DFT results

Within r2SCAN meta-GGA, an O atom (bonded to 1 In and 2 Ga; 2.97 Å from the defect) at an O vacancy (charge 0; the missing O was bonded to 3 Ga; nearest metals Ga at 1.5 Å, Ga at 1.7 Å, Ga at 2.5 Å, Ga at 3.3 Å and Ga at 3.5 Å) in amorphous In-Ga-Zn oxide (In:Ga:Zn = 1:4:1) (remark: such values missed their lab check; a learned potential made the glass) is found to have a nuclear quadrupole coupling constant C_Q of ¹⁷O of 5.20 MHz and an asymmetry parameter η of the electric field gradient tensor of 0.65.

Within r2SCAN meta-GGA, an O atom (bonded to 1 In, 1 Ga and 1 Zn; to 1 In, 2 Ga and 1 Zn without the defect; 2.69 Å from the defect) at interstitial H (charge +1; as a hydroxyl; nearest metals Ga at 2.5 Å, In at 2.6 Å, In at 2.7 Å, In at 2.8 Å and In at 2.8 Å) in amorphous 3:2:1 indium-gallium-zinc oxide (remark: such values missed their lab check; a learned potential made the glass; the sign means little, as η is near 1) is found to have a nuclear quadrupole coupling constant C_Q of ¹⁷O of -3.53 MHz and an asymmetry parameter η of the electric field gradient tensor of 0.96.

An O atom (bonded to 3 Ga at 1.89 to 1.91 Å) in gallium zinc oxide (amorphous, 1 Ga per 1 Zn) (quenched, defect-free, sample ID 5) was studied in HSE06 on r2SCAN geometries (remark: such values missed their lab check; a learned potential made the glass), where its nuclear quadrupole coupling constant C_Q of ¹⁷O equals 5.40 MHz.

Within HSE06 on r2SCAN geometries, an O atom (bonded to 3 In and 1 Zn; 3.78 Å from the defect) at an O vacancy with one H 2.2 Å away (charge -1; as H on metal; the missing O was bonded to 1 In and 3 Zn; the metals nearest to the vacant site are Zn at 1.5 Å, In at 1.9 Å, Zn at 2.4 Å, Zn at 2.5 Å and Zn at 3.7 Å) in amorphous 2:1:2 indium-gallium-zinc oxide (remark: such values missed their lab check; a learned potential made the glass; metals trap two of the electrons, and in HSE06 such forms are almost never as stable as charge +1) is found to have a nuclear quadrupole coupling constant C_Q of ¹⁷O of -3.10 MHz.